Calculations on the dissociation of adsorbed RhI₃ into adsorbed RhI₂ and I on Rh(111) with r2SCAN+rVV10//rev-vdW-DF2 (remark: the same calculation in rev-vdW-DF2 missed its lab check; the slab's lower magnetic state isn't used) yield an activation barrier from the adsorbed reactant of 0.25 eV and an energy of the transition state relative to the gas-phase reactant of -7.11 eV.